Calculated properties

- non-crystalline Al2O3 carrying 7.2 fluorine atoms per nm² of surface, surface Al atom (bonded to F and 4 O, and to F of the adsorbate; 1.6 Å below the adsorbate-free surface's top heavy atom) beside intact adsorbed ClF3, surface concentration Γ = 0.90 nm⁻²: PBEsol ΔSCF on r2SCAN+rVV10 geometries (remark: its lab check passed, but had no case like this; one small patch, and a learned potential made the glass; the surface is metastable, as it has a lower form; partly dissociated, with a bond stretched by over 18%; a bond of the surface opens) Al 2p3/2 binding energy shift relative to the substrate peak 0.57 eV